First-principles data

Q: What does DFT-PBEsol give for CrMn2Ga intermetallic [Fm-3m, no. 225] (+1.2% (001) biaxial strain) (remark: doubtful)?
A: The D(E) averaged from about 0.2 eV below to about 0.2 eV above EF is 0.813 states/eV per atom, the mean Fermi velocity ⟨vF⟩ is 2.106 10⁵ m/s, the spin polarization around the Fermi energy is -77.81 %, the highest spin moment of any atom is 0.970 Bohr magnetons, the strain energy per atom is 2.965 meV atom⁻¹ and the direction-averaged in-plane stress σip (positive for tension) is 3.354 GPa.